Computed values

An Au_Si-N_Si pair in diamond cubic silicon (#227) was studied in DFT-r2SCAN, where its binding energy (positive if they attract) (Au_Si(0) + N_Si(+1) → Au_Si–N_Si(+1)) equals 1.43 eV, its binding energy (positive if they attract) (Au_Si(0) + N_Si(0) → Au_Si–N_Si(0)) equals 1.54 eV and its binding energy (positive if they attract) (Au_Si(-1) + N_Si(0) → Au_Si–N_Si(-1)) equals 1.52 eV.